Computed values

| Crystal | Space group | Functional | Gravimetric heat capacity at constant volume (298 K) [J g⁻¹ K⁻¹] |
|---|---|---|---|
| CaMg3O4 | Cmmm | DFT-r2SCAN | 0.874 |
| Ba2SiS4 | Pnma | r2SCAN+rVV10 | 0.361 |
| CuMgInTe3 | Cm | r2SCAN+rVV10 | 0.245 |
| KAgCO3 | Ibca | DFT-r2SCAN | 0.508 |
| Al5O3N3 | Pmm2 | DFT-r2SCAN | 0.749 |
| KBaPO4 | Pnma | DFT-r2SCAN | 0.474 |
| BaAl4Sb2O12 | I4/m | DFT-r2SCAN | 0.477 |
| Al2CO | Pna21 | DFT-r2SCAN | 0.798 |
| MnCrF5 | C2/c | r2SCAN+U | 0.719 |
| Rb3Mn2Cl7 | I4/mmm | r2SCAN+U+rVV10 | 0.469 |
| orthorhombic Sr2Ge | Pnma | DFT-r2SCAN | 0.295 |
| syngenite (K2Ca(SO4)2·H2O) | - | DFT-r2SCAN | 0.783 |
| LaCo3Cr4O12 | Im-3 | r2SCAN+U | 0.511 |
| Y2MgVO6 | P21/c | r2SCAN+U | 0.547 |
| Na5Zr2F13 | C2/m | DFT-r2SCAN | 0.789 |
| BaCrP2O7 | P-1 | r2SCAN+U | 0.504 |